First-principles data

Cs2CuAuI6(100) surface (space group I4/mmm, no. 139), thickness t = 4.0 Å | HSE06 | EA: 4.74 eV
K2LiBO3 (space group C2, no. 5), V_O⁰ (site 2 of 3), cell size N_atoms = 28 | r2SCAN | mean radial displacement of the defect's first coordination shell (positive outward): -0.006 Å | largest atomic shift in the host crystal: 0.157 Å
TlTaSe3(010) surface (space group Pnma, no. 62), thickness t = 5.4 Å | HSE06 | ionization potential: 6.36 eV
Ba2As3P3 (space group Cm) | HSE06 | D_calc: 4.647 g/cm³ | ⟨dNN⟩: 2.545 Å | unit cell dimension a: 11.88 Å | cell length b: 7.889 Å | unit-cell parameter c: 4.904 Å | conventional unit-cell parameter β: 113.0 deg